DFT results

Within r2SCAN meta-GGA, PtZnAs (F-43m) is found to have a calculated density of 10.53 g/cm^3, an energy above the convex hull of competing phases of 178 meV per atom, a cohesive energy per atom of 3.71 eV/atom and a total DOS at the Fermi energy of 0.38 per eV per atom.
Within r2SCAN meta-GGA, Ti5Ru6Sb3 (R3m) is found to have a calculated density of 8.53 g/cm^3, an energy above the convex hull of competing phases of 64 meV per atom, a cohesive energy per atom of 5.55 eV/atom and a total DOS at the Fermi energy of 0.51 per eV per atom.
Sn(OH)2 (Fdd2) was studied in r2SCAN+rVV10, where its calculated density equals 4.28 g/cm^3.
Within r2SCAN+D4, RhPo3 (Pnma) is found to have a calculated density of 10.27 g/cm^3, an energy above the convex hull of competing phases of 34 meV per atom and a total DOS at the Fermi energy of 0.43 per eV per atom.
SiBr2 (Pnma) was studied in r2SCAN+D4, where its calculated density equals 3.16 g/cm^3 and its energy above the convex hull of competing phases equals 44 meV per atom.
NaLi2S (P-3m1) was studied in r2SCAN meta-GGA, where its calculated density equals 1.32 g/cm^3, its energy above the convex hull of competing phases equals 96 meV per atom, its cohesive energy per atom equals 2.83 eV/atom and its total DOS at the Fermi energy equals 0.20 per eV per atom.
Within r2SCAN meta-GGA, SrPd2Al2 (I4/mmm) is found to have a calculated density of 5.84 g/cm^3, an energy above the convex hull of competing phases of 32 meV per atom, a cohesive energy per atom of 4.19 eV/atom and a total DOS at the Fermi energy of 0.44 per eV per atom.
SrO2 (I4/mmm) was studied in r2SCAN+rVV10, where its calculated density equals 4.83 g/cm^3 and its cohesive energy per atom equals 4.71 eV/atom. In experiments on it, the density is 4.7 g/cm³ (tetragonal).
Within r2SCAN meta-GGA, FeOsIr4 (P4/mmm) is found to have a calculated density of 20.32 g/cm^3, an energy above the convex hull of competing phases of 41 meV per atom, a cohesive energy per atom of 6.92 eV/atom and a total DOS at the Fermi energy of 0.73 per eV per atom.
AgSn4Te4I (P3m1) was studied in r2SCAN+rVV10, where its calculated density equals 6.22 g/cm^3 and its cohesive energy per atom equals 3.11 eV/atom.
LiCaSb (P4/nmm) was studied in r2SCAN+rVV10, where its calculated density equals 3.78 g/cm^3 and its cohesive energy per atom equals 3.30 eV/atom.
Within r2SCAN meta-GGA, D1a WNi4 is found to have a calculated density of 12.24 g/cm^3, an energy above the convex hull of competing phases of -7 meV per atom, a cohesive energy per atom of 5.38 eV/atom and a total DOS at the Fermi energy of 0.87 per eV per atom.
Within r2SCAN meta-GGA, Na2MoO3(TeO3) (R3) is found to have a calculated density of 4.41 g/cm^3 and a cohesive energy per atom of 4.54 eV/atom.
Within r2SCAN+rVV10, Ba2GeP2 (P21/c) is found to have a calculated density of 4.62 g/cm^3, an energy above the convex hull of competing phases of -33 meV per atom and a cohesive energy per atom of 4.19 eV/atom.
Within r2SCAN+D4, (HF)(NF3) (P21) is found to have a calculated density of 2.02 g/cm^3 and an energy above the convex hull of competing phases of 8 meV per atom.
SrHgSn (P63mc) was studied in r2SCAN meta-GGA, where its calculated density equals 7.69 g/cm^3, its cohesive energy per atom equals 2.48 eV/atom and its total DOS at the Fermi energy equals 0.08 per eV per atom.